Calculated properties

According to r²SCAN, the Cl-H complex (off-center substitutional Cl at the Ru site, interstitial H) in Ru (P63/mmc) (96-site supercell, Cl–H distance 3.47 Å, no shared host neighbors, Cl coordinated by 3 Ru and H by 6 Ru) (remark: not checked against measurements; may include binding to the vacancy beside Cl) has a binding energy (positive for attraction) of 0.067 eV.

According to HSE06 on r2SCAN geometries, an O atom (bonded to 1 In and 3 Zn; 3.56 Å from the defect) at interstitial H (charge -1; as a hydroxyl; nearest metals Zn at 2.5 Å, Zn at 2.7 Å, In at 2.8 Å, Zn at 2.8 Å and In at 3.1 Å) in amorphous In-Zn oxide (In:Zn = 1:2) (remark: such values missed their lab check; a learned potential made the glass; it may ionize in a larger cell; metals trap two of the electrons, and in HSE06 such forms are almost never as stable as charge +1; includes a lasting rearrangement of the glass; the sign means little, as η is near 1) has a ¹⁷O quadrupolar coupling constant C_Q of -3.01 MHz.

According to PBEsol on r2SCAN geometries, Cl on N's site at the coherent twin boundary through the cations on (111) in HfN (Fm-3m) (remark: not checked against measurements; the reference site may not be converged) has an E_seg at the site nearest the fault plane, negative for binding of -0.248 eV.

According to rev-vdW-DF2, Co(acac)2 adsorbed on Si-terminated CoSi2(111) precovered with 6.1 Co per nm² (1.49 nm² cell, acac: acetylacetonate) (remark: this method missed its lab check on clean surfaces) has a binding energy to the surface (negative if bound) of -3.21 eV and an E_ads − E_ads(clean surface), positive if weaker of -1.23 eV.

According to r2SCAN molecular dynamics, one impact of a neutral 50 eV Ar atom on bare Ge(100) p(2x2) slab with tilted dimers (θi = 0° from the normal, aim point 0.1 Å off the topmost Ge, impact parameter b = 0.10 Å (top Ge) and 1.87 Å (Ge, 1.6 Å deep), T_slab = 0 K, depth = 0 at the topmost host atom, positive downward) (remark: one trajectory, not a mean) has a slab KE at t = 0.8 fs of 0.00 eV, a slab KE at t = 5 fs of 0.00 eV, a slab KE at t = 9.2 fs of 0.00 eV, a slab KE at t = 13.5 fs of 0.06 eV, a slab KE at t = 18.2 fs of 3.49 eV and a slab KE at t = 20.3 fs of 15.37 eV.

At the LAK on r2SCAN geometries level, an O atom (bonded to 2 Ga and 1 Zn at 1.81 to 1.94 Å) (the lower in coupling of 2 such) in Ga-Zn-O in the amorphous phase (Ga:Zn at. ratio 5:1) (quenched, defect-free, sample ID 5) (remark: such values missed their lab check; a learned potential made the glass; the sign means little, as η is near 1) shows a ¹⁷O quadrupolar coupling constant C_Q of -4.50 MHz.

At the PBE0-D3(BJ)/SMD//B3LYP-D4 level, the reaction of HF with Si(GeH3)(OH)2–GeH3 (model compound for SiGe) that cleaves the Si–Ge linkage in aqueous solution (extra explicit waters: 6, etchant: 1 M, mechanism: associative) (remark: this method missed its lab check) shows a relative free energy of the product complex (PC) at 25 °C, with the sum of the isolated reactants set to zero of -77.7 kJ mol⁻¹.

At the HSE06 level, the C_{O}–Hf_{Zr} pair in monoclinic ZrO2 (P21/c) (charge -1, spin 1/2, on the O site with 4 Zr at a mean 2.21 Å, about C1 symmetry, nucleus: Zr with 6 O at 2.05 to 2.31 Å and 1 C at 2.27 Å, 2.27 Å from the atom with the most spin) (remark: this charge is never the stable one; the isotropic part is numerically unsure by about 3 MHz; the isotropic part lacks core polarization) shows an A(⁹¹Zr) principal value (smallest in magnitude) of -68.6 MHz, an intermediate-magnitude principal value of the ⁹¹Zr hyperfine tensor of -71.6 MHz and a largest-magnitude principal value of the ⁹¹Zr hyperfine tensor of -127 MHz.

According to HSE06 on r2SCAN geometries, a Ga atom (bonded to 4 O; 3.88 Å from the defect) at interstitial H (charge -1; as H on metal; nearest metals Ga at 1.6 Å, In at 2.3 Å, In at 2.9 Å, In at 3.5 Å and In at 3.6 Å) in In-Ga-O in the amorphous phase (In:Ga at. ratio 2:1) (remark: such values missed their lab check; a learned potential made the glass; usually not the lowest form at this charge; includes a lasting rearrangement of the glass; the sign means little, as η is near 1) has a ⁷¹Ga quadrupole coupling C_Q (eQV_zz/h) of -34.4 MHz.

At the r2SCAN+rVV10 level, the band of the W-C stretch of C bonded to O and W (mixed with the skeletal bend at C bonded to O and W; 2 modes per cell) at the reacting site after the step W(CO)6 → W(CO)5* + CO* on clean Mo(110) (cell area 1.1 nm²) (remark: such values missed their lab check in r2SCAN+rVV10; the product may have lower forms) shows an intensity-weighted centroid of the harmonic frequencies of 424 1/cm.

At the HSE06-D3(BJ)//r2SCAN+rVV10 level, the reaction Al(OiPr)* + 2 F* → Al vacancy + AlF2(OiPr)(g) at a top Al atom (originally bonded to 3 F and 3 O) on fluorinated α-Al2O3 (0001) surface with an F coverage of 10.2 nm⁻² (on a reconstructed surface, cell area 1.37 nm²) (remark: not checked against measurements; the surface has many rebuilt forms, and lower ones may exist) shows an etch product desorption energy of 5.78 eV.

According to LAK + Landauer transport, W substituting for Ru at the Σ9 (221)[1-10] symmetric tilt grain boundary in CsCl-type RuAl (3.75 solute atoms per nm²) (remark: the same calculation in r2SCAN missed its lab check on pure metals' clean boundaries; may not be converged) has a solute contribution to the specific grain boundary resistance of 0.844 fΩ m², a RA of 1.74 fΩ m², a mean electron reflectivity of 70.6 % and a G/A (Landauer) of 0.4048 ×10¹⁵ S/m².

According to HSE06-D3(BJ)//r2SCAN+rVV10, the etch step *Ga + *NH2 + HBr(g) → *Ga-Br + NH3(g) (HBr turning NH2 into NH3; once the site has reacted with 1 HBr) on GaN(10-10) surface with one OH on every surface Ga atom and one H on every surface N atom (0.99 nm² surface cell) (remark: not checked against measurements; other bonds change too) has an energy of reaction for infinitely separated reactants and products of 0.02 eV and an E(separated products) − E(separated reactants) at the best site found of 0.06 eV.

At the ωB97M-V//ωB97X-D3(BJ) level, the gas-phase silylation reaction GaF3 + SiHCl3 → Ga(SiCl3)F2 + HF (remark: not checked against measurements) shows an activation enthalpy at 298 K relative to the separated reactants on the singlet surface of 131.5 kJ mol⁻¹.

At the LDA level, polar orthorhombic (Pca21) Hf0.75Zr0.25O2 with Ge on 3.12% of the cation sites (stress-free, one quasi-random Hf23Zr8GeO64 cell, uniform polarization reversal with oxygen crossing the cation planes, through Pbcm) (remark: not checked against measurements) shows a barrier height for polarization switching of 154.6 meV per formula unit, a ΔE between final and initial polarization states, E_final − E_initial, with dopants kept on their original sites of -0.3 meV per formula unit and a spontaneous polarization Ps (half the switched charge along c) of 70.7 μC/cm2.

According to HSE06, a vacant O site near the interface of orthorhombic-phase HfO2(100) on amorphous SiO2 (4.5 Å into the orthorhombic HfO2 from interface 1, at a site bonded to 3 Hf, Fermi level at the VBM of orthorhombic HfO2, against O2 molecules) (remark: one site in one model; not checked against measurements) has a formation energy (q = +1) of 2.36 eV, a formation energy (q = 0) of 6.58 eV, a formation energy (q = -1) of 12.08 eV and a formation energy (q = -2) of 17.26 eV.

According to r2SCAN with semicore states, a Ga atom (bonded to 5 O at 1.85 to 2.04 Å) in amorphous In-Ga-Zn oxide (In:Ga:Zn = 1:2:1) (defect-free, quenched sample 8) (remark: such values missed their lab check; a learned potential made the glass) has a ⁷¹Ga quadrupole coupling C_Q (eQV_zz/h) of 14.2 MHz.

According to r2SCAN ΔSCF on r2SCAN+rVV10 geometries, a Hf atom (bonded to 4 Cl, and to 2 O of the surface) of intact adsorbed HfCl4 on hydroxylated anatase TiO2(001) at a terminal OH coverage of 4.7 nm⁻² (θ = 0.78 nm⁻²) (remark: not checked against measurements; the real surface's full reconstruction is left out; less sure for a transition metal in a compound) has a hafnium 4f7/2 core-electron binding energy shift (ΔCEBE) from Hf bonded to 4 Cl in gaseous HfCl4 of -1.35 eV, an initial-state contribution to the Hf 4f7/2 core-level shift relative to Hf bonded to 4 Cl in gas-phase HfCl4 of -0.01 eV and a final-state contribution to the Hf 4f7/2 core-level shift relative to Hf bonded to 4 Cl in gas-phase HfCl4 of -1.34 eV.

According to HSE06-D3(BJ)//r2SCAN+rVV10, the reaction O-Ge(OEt)3* + H2O → O-Ge(OH)(OEt)2* + EtOH (co-reactant's ligand exchange; following O-H* + Ge(OEt)4 → O-Ge(OEt)3* + EtOH; the grafted Ge is bonded to one O of the surface) on hydroxylated α-cristobalite SiO2(101) (single silanols, 4.9 OH/nm²) (1.63 nm² supercell) (remark: not checked against measurements) has an adsorption energy E_ads of the reactant (negative = exothermic) of -0.75 eV, an energy of reaction ΔEr (reactants and products both separated) of 0.33 eV, a reaction energy at the best site found, after byproduct desorption and relative to the separated reactants of 0.15 eV, a reaction energy from isolated reactants to adsorbed products (before desorption) of -0.51 eV and a ΔE_des (gaseous product) of 0.83 eV.

At the rev-vdW-DF2//r2SCAN+rVV10 level, the reaction PH2C(CH3)3(g) → PHC(CH3)3* + H* (dissociative adsorption; PHC(CH3)3 goes to the In atom and H to the P atom) at two top atoms that face each other across a trough (bare In and bare P) on bare (110) face of InP (1.47 nm² supercell) (remark: not checked against measurements) shows an adsorption energy E_ads of the reactant (negative = exothermic) of -1.04 eV and a reaction energy ΔE (separated reactants → product) of -0.55 eV.

At the r²SCAN level, the Na_{Ca}–H_{i} pair in fluorite CaF2 (charge 0, C2v symmetry, local vibrational mode: the 3rd highest of 4, a bend or wag of H across its bonds to F and F) shows a KE(defect H)/KE(mode) of 0.95, a proportion of the vibrational mode's kinetic energy carried by an F neighbour 1.13 Å away from the H of the defect (greater share of 2 such neighbours) of 0.02, a fractional contribution to the mode's kinetic energy from the smaller contributor of 2 fluorine atoms 1.13 Å from the defect's hydrogen of 0.02 and a vibration angle of the defect's H atom from a ⟨110⟩ direction of 0 degrees.

According to r2SCAN ΔSCF on r2SCAN+rVV10 geometries, an O atom (in C6H15O3Si; bonded to C and Si, and to Hf of the surface; O-C 1.49 Å, O-Si 1.70 Å, O-surface Hf 2.26 Å) of reacted Si(OEt)4 (split into C6H15O3Si (on Hf and O) and C2H5O (on Hf)) on bare (001) surface of monoclinic HfO2 (θ = 0.95 nm⁻²) (remark: its lab check passed, but had no case like this; the surface is metastable, as it has a lower form; other products may be lower) has an O 1s core-level binding energy (CLBE, from the surface's pre-adsorption vacuum level, aligned to one measured peak) of 539.45 eV, an O 1s binding energy shift relative to the substrate peak of 3.40 eV, an initial-state component of the O 1s binding energy shift with respect to the substrate line of 2.51 eV and a final-state component of the O 1s CLS (referenced to the substrate line) of 0.89 eV.

At the ωB97M-V/SMD//B3LYP-D4 with 12 explicit outer waters level, the [WO(C6H4O2)2(OH)]⁻ anion in water (octahedral, singlet, ligand bound by 4 phenolic O; ligand, in any protonation state: catecholate) shows a net intrinsic atomic orbital charge of the outer-sphere water molecules of -0.15 e.

According to HISS, Sn on C's site next to a vacancy of C in C (Fd-3m) (net spin 1 μB at charge +1 and 2 μB at charge 0) (remark: from an extrapolated curve; such barriers missed their lab check, and real ones can be far lower) has a classical hole trapping barrier from configuration-coordinate potential energy curves, defect charge 0 before capture of 2.11 eV.